Crystal  Symmetry  Functional  ΔEf [eV atom⁻¹]
trigonal NaRhSe₂  P3̄m1  PBEsol  -0.71
tetragonal CaCu₂S₄Si  I4̄2m  r²SCAN  -1.00